With r2SCAN, we obtain for PdRu2La6 (space group C2/m, No. 12) an electrons per atom (filled shells, Pd 4d) of 9.2 and a band centre from the Fermi level (filled shells, Pd 4d) of -3.73 eV.
Calculations on NiRa2Te3O12 (space group R-3m, No. 166) with r2SCAN+U yield an electrons per atom (filled shells, Ni 3d) of 8.2, a band centre from the valence band top (filled shells, Ni 3d) of -2.00 eV, an electrons per atom (filled shells, Te 5s) of 0.7, a band centre from the valence band top (filled shells, Te 5s) of -10.15 eV, an electrons per atom (filled shells, Te 5p) of 1.3 and a band centre from the valence band top (filled shells, Te 5p) of -6.23 eV.
With r2SCAN, we obtain for Os4SmB4 (space group P4_2/n, No. 86) an electrons per atom (filled shells, Sm 5d) of 2.0, a band centre from the Fermi level (filled shells, Sm 5d) of -2.96 eV, an electrons per atom (filled shells, Os 5d) of 6.8, a band centre from the Fermi level (filled shells, Os 5d) of -3.56 eV, an electrons per atom (filled shells, B 2p) of 2.5 and a band centre from the Fermi level (filled shells, B 2p) of -4.81 eV.
Calculations on In2Cu9La3 (space group Immm, No. 71) with r2SCAN yield an electrons per atom (filled shells, In 5s) of 1.3, a band centre from the Fermi level (filled shells, In 5s) of -5.97 eV, an electrons per atom (filled shells, In 5p) of 2.5 and a band centre from the Fermi level (filled shells, In 5p) of -2.98 eV.
With r2SCAN, we obtain for GaTi2Ge (space group P2_1/m, No. 11) an electrons per atom (filled shells, Ti 3d) of 3.0, a band centre from the Fermi level (filled shells, Ti 3d) of -1.59 eV, an electrons per atom (filled shells, Ga 4s) of 1.2, a band centre from the Fermi level (filled shells, Ga 4s) of -6.80 eV, an electrons per atom (filled shells, Ga 4p) of 2.5 and a band centre from the Fermi level (filled shells, Ga 4p) of -3.06 eV.
With r2SCAN, we obtain for Pt2Co3 (space group Fdd2, No. 43) an electrons per atom (filled shells, Co 3d) of 7.7, a band centre from the Fermi level (filled shells, Co 3d) of -2.98 eV, an electrons per atom (filled shells, Pt 5d) of 9.1 and a band centre from the Fermi level (filled shells, Pt 5d) of -3.88 eV.
With r2SCAN+rVV10, we obtain for C10H8Cl2N2S2Sn (space group C2/c) an electrons per atom (filled shells, N 2p) of 3.6, a band centre from the valence band top (filled shells, N 2p) of -5.22 eV, an electrons per atom (filled shells, H 1s) of 0.7, a band centre from the valence band top (filled shells, H 1s) of -6.21 eV, an electrons per atom (filled shells, Sn 5s) of 1.1 and a band centre from the valence band top (filled shells, Sn 5s) of -7.90 eV.
With r2SCAN+rVV10, we obtain for C10H20N4O6 (space group P2_1/c, No. 14) an electrons per atom (filled shells, C 2p) of 2.5, a band centre from the valence band top (filled shells, C 2p) of -5.38 eV, an electrons per atom (filled shells, H 1s) of 0.6, a band centre from the valence band top (filled shells, H 1s) of -5.68 eV, an electrons per atom (filled shells, O 2p) of 4.6 and a band centre from the valence band top (filled shells, O 2p) of -3.72 eV.
With r2SCAN, we obtain for InCu3O6 (space group Cmmm, No. 65) an electrons per atom (filled shells, Cu 3d) of 8.9, a band centre from the valence band top (filled shells, Cu 3d) of -3.64 eV, an electrons per atom (filled shells, In 5s) of 0.5, a band centre from the valence band top (filled shells, In 5s) of -5.15 eV, an electrons per atom (filled shells, In 5p) of 0.7 and a band centre from the valence band top (filled shells, In 5p) of -3.74 eV.
With r2SCAN, we obtain for Ba5Yb8Zn4O21 (space group I4/m) an electrons per atom (filled shells, Zn 3d) of 9.9, a band centre from the valence band top (filled shells, Zn 3d) of -5.14 eV, an electrons per atom (filled shells, O 2p) of 5.1 and a band centre from the valence band top (filled shells, O 2p) of -2.22 eV.
Calculations on Zr2PTe (space group R3m, No. 160) with r2SCAN yield an electrons per atom (filled shells, Zr 4d) of 3.2, a band centre from the Fermi level (filled shells, Zr 4d) of -3.19 eV, an electrons per atom (filled shells, P 3p) of 3.7, a band centre from the Fermi level (filled shells, P 3p) of -4.53 eV, an electrons per atom (filled shells, Te 5s) of 1.7 and a band centre from the Fermi level (filled shells, Te 5s) of -12.74 eV.
Calculations on EuAuAl (space group Pnma) with r2SCAN yield an electrons per atom (filled shells, Eu 5d) of 1.8, a band centre from the Fermi level (filled shells, Eu 5d) of -2.89 eV, an electrons per atom (filled shells, Eu 4f) of 6.8, a band centre from the Fermi level (filled shells, Eu 4f) of -0.39 eV, an electrons per atom (filled shells, Au 5d) of 9.5 and a band centre from the Fermi level (filled shells, Au 5d) of -5.25 eV.